Computed values

Calculations on a gallium-on-arsenic antisite defect complexed with carbon at the arsenic position in zinc-blende GaAs [F-43m] (charge -1, atom: C with 4 Ga at 2.00 to 2.07 Å, part of the defect) with DFT (r2SCAN) yield a ground-state Bader charge of C of -1.24 e.
Calculations on a C atom (bonded to H, O and 2 C) of intact adsorbed iPrOH on bare, unpassivated (100) MgO (adsorbate coverage of 0.71 per nm²) with r²SCAN on r²SCAN+rVV10 geometries yield a ground-state Bader charge of C of 0.53 e, a Bader charge on C in the core-hole state, including the charge of the hole of -0.60 e and a core-hole-induced increase in the adsorbate's Bader electron count (overestimates CT) of 0.12.
With r²SCAN on r²SCAN+rVV10 geometries, we obtain for a C atom (bonded to H, 2 C and Hf; one of 5 alike) of intact adsorbed HfCp(NMe2)3 on bare hexagonal La2O3(0001) (coverage 0.83 per nm²) (remark: a little less sure, as it converged slowly) a Bader charge on C in the core-hole state, including the charge of the hole of -1.27 e and a core-hole-induced increase in the adsorbate's Bader electron count (overestimates CT) of 0.18.
With r²SCAN on r²SCAN+rVV10 geometries, we obtain for a C atom (bonded to 2 H, N and C) of intact adsorbed HNEtMe on clean α-Al2O3(0001) (adsorbate coverage of 0.73 per nm²) a ground-state Bader charge of C of 0.32 e, a Bader charge on C in the core-hole state, including the charge of the hole of -0.77 e and a core-hole-induced increase in the adsorbate's Bader electron count (overestimates CT) of 0.08.